DFT results

PBEsol+SOC gives rhombohedral Ba1 H6 Pd1 (No. 166) (remark: without LO-TO splitting) a highest Γ-point phonon frequency of 1962 cm^-1.